Simulation summary

Within ωB97M-V//r2SCAN+rVV10, the reaction Si2H6(g) + Cl* → SiH3* + SiH3Cl(g) (exchange with a surface group; the two bonds swap partners) at a surface Si atom on Cl-terminated Si(001)-(2×1) (lateral cell area of 2.36 nm²) (remark: not checked against measurements; includes a rearrangement after desorption) is found to have an overall barrier height, largest energy difference between any state and a later, higher one, counting desorption of 2.37 eV.

Within rev-vdW-DF2//r2SCAN+rVV10, the reaction O-H* + Zr(NEtMe)4 → O-Zr(NEtMe)3* + HNEtMe (first ligand exchange) on hydroxylated (101) surface of α-cristobalite SiO<sub>2</sub>, 4.9 OH nm⁻², all single silanols (lateral cell area of 1.63 nm²) (remark: r2SCAN+rVV10 missed its lab check on barriers; no saddle was found; other bonds change too) is found to have an overall barrier height, largest energy difference between any state and a later, higher one, counting desorption of 0.31 eV.